First-principles data

When holes in Sr3Ga3N5 [P-1] is calculated with r²SCAN + SOC, the 900 K Seebeck coefficient when doped to 1e+18 carriers per cubic centimeter is 755 μV/K, the 900 K Seebeck coefficient when doped to 1e+19 carriers per cubic centimeter is 557 μV/K, the 900 K Seebeck coefficient when doped to 1e+20 carriers per cubic centimeter is 360 μV/K and the 900 K Seebeck coefficient when doped to 1e+21 carriers per cubic centimeter is 172 μV/K.

We ran r²SCAN + SOC on valence-band holes in Mg2V2O7 [C2/c] (remark: The holes are so heavy that they may hop rather than move in bands, which the calculation assumes) and found that its 900 K Seebeck coefficient when doped to 1e+18 carriers per cubic centimeter is 854 μV/K, its 900 K Seebeck coefficient when doped to 1e+19 carriers per cubic centimeter is 655 μV/K, its 900 K Seebeck coefficient when doped to 1e+20 carriers per cubic centimeter is 457 μV/K and its 900 K Seebeck coefficient when doped to 1e+21 carriers per cubic centimeter is 260 μV/K.

When electrons in Ag2HgSnSeS3 [Cm] is calculated with HSE06 + SOC, the 900 K Seebeck coefficient when doped to 1e+18 carriers per cubic centimeter is -369 μV/K, the 900 K Seebeck coefficient when doped to 1e+19 carriers per cubic centimeter is -196 μV/K and the 900 K Seebeck coefficient when doped to 1e+20 carriers per cubic centimeter is -73 μV/K.

When electrons in Bi4GeS7 [Cm] is calculated with HSE06 + SOC, the 900 K Seebeck coefficient when doped to 1e+18 carriers per cubic centimeter is -227 μV/K, the 900 K Seebeck coefficient when doped to 1e+19 carriers per cubic centimeter is -271 μV/K and the 900 K Seebeck coefficient when doped to 1e+20 carriers per cubic centimeter is -128 μV/K.

When mobile electrons in Zr2TiNi2Pd2As4 [Pm] is calculated with HSE06 + SOC, the 900 K Seebeck coefficient when doped to 1e+18 carriers per cubic centimeter is -2 μV/K, the 900 K Seebeck coefficient when doped to 1e+19 carriers per cubic centimeter is -2 μV/K, the 900 K Seebeck coefficient when doped to 1e+20 carriers per cubic centimeter is -10 μV/K and the 900 K Seebeck coefficient when doped to 1e+21 carriers per cubic centimeter is -57 μV/K.

When valence-band holes in RbBe2P3O10 [C2/c] is calculated with HSE06 + SOC (remark: The holes are so heavy that they may hop rather than move in bands, which the calculation assumes), the 900 K Seebeck coefficient when doped to 1e+18 carriers per cubic centimeter is 807 μV/K, the 900 K Seebeck coefficient when doped to 1e+19 carriers per cubic centimeter is 608 μV/K, the 900 K Seebeck coefficient when doped to 1e+20 carriers per cubic centimeter is 410 μV/K and the 900 K Seebeck coefficient when doped to 1e+21 carriers per cubic centimeter is 205 μV/K.

When holes in BaTe2F10 [C2/c] is calculated with r²SCAN + SOC, the 900 K Seebeck coefficient when doped to 1e+18 carriers per cubic centimeter is 818 μV/K, the 900 K Seebeck coefficient when doped to 1e+19 carriers per cubic centimeter is 619 μV/K, the 900 K Seebeck coefficient when doped to 1e+20 carriers per cubic centimeter is 420 μV/K and the 900 K Seebeck coefficient when doped to 1e+21 carriers per cubic centimeter is 220 μV/K.

When valence-band holes in ordered Ba0.5Sr0.5O [R-3m] is calculated with HSE06 + SOC, the 900 K Seebeck coefficient when doped to 1e+18 carriers per cubic centimeter is 929 μV/K, the 900 K Seebeck coefficient when doped to 1e+19 carriers per cubic centimeter is 731 μV/K, the 900 K Seebeck coefficient when doped to 1e+20 carriers per cubic centimeter is 533 μV/K and the 900 K Seebeck coefficient when doped to 1e+21 carriers per cubic centimeter is 337 μV/K.